Simulation summary

crystal  symmetry  method  wavelength (dip in reflectance) [nm]  reflectance (dip in reflectance) [%]
ZnPt<sub>3</sub>Y<sub>4</sub>  Imm2  r²SCAN  480  42